| formula | space group | theory | nearest-neighbour Ni–O distance [angstrom] | nearest-neighbour Al–O distance [angstrom] | nearest-neighbour Li–O distance [angstrom] |
|---|---|---|---|---|---|
| Li2NiAlO4 | P2/m | r²SCAN+U | 1.88 | 1.90 | 1.98 |